Computed values

compound & symmetry & system & method & theoretical smallest direct gap [eV] \\
\hline
KNaMoO$_{2}$F$_{4}$ & P4/nmm, #129 & - & BEEF-vdW & 1.664 \\
Hf$_{2}$TiO$_{6}$ & P4$_{2}$/mnm, #136 & (001)-oriented surface, 4.7 Å thick film & GW (G₀W₀@r2SCAN) & 3.875 \\